At the PBE+D3(BJ) level, a neutral missing aluminum atom (v(Al)) (4-fold site) in LuAP (LuAlO3) [Cm, monoclinic] (30-atom cell) (remark: doubtful: the moment doesn't fit the electron count, so bands are partly filled on this k-mesh) shows a net spin magnetic moment per cell of 1.974 Bohr magnetons and a maximum site-projected spin moment of 0.599 Bohr magnetons.